First-principles data

| Crystal | System | Functional | Remark | Result |
|---|---|---|---|---|
| diamond (C) | In(C) center, charge 0, spin 1/2, about C3v symmetry, nucleus: C with 4 C at 1.52 to 1.55 Å, 2.27 Å from the atom with the most spin, mean of 3 alike | HSE06 | - | ¹³C isotropic hyperfine parameter a_iso 29.6 MHz; axial component b of the carbon-13 hyperfine tensor (A∥ = a + 2b) 5.81 MHz; net spin within the atom's Voronoi cell 0.043 electrons; s contribution to the site's PAW-sphere spin magnetisation 0.005 electrons; integrated p spin density inside the atomic PAW sphere 0.028 electrons |
| h-BN-like ZnO with 4.17% Mn substitution on the cation sublattice, layers constrained to be planar | zero pressure, one Zn46Mn2O48 SQS | r2SCAN | not checked against measurements | lattice parameter a 3.426 Å; c-axis length 4.472 Å |